Calculated properties

1. LaSbTe3 (space group R3m): HSE06 hybrid DFT calculated least direct gap 0.97 eV
2. AgCuNiO4 (space group P2/m): HSE06 hybrid DFT calculated least direct gap 0.39 eV
3. CsSn2I5 (space group Cmmm): HSE06 hybrid DFT calculated least direct gap 1.13 eV, calculated band gap with spin-orbit coupling 0.92 eV
4. Cs3KO4Sn (space group Cc): HSE06 hybrid DFT calculated least direct gap 4.01 eV, calculated band gap with spin-orbit coupling 4.01 eV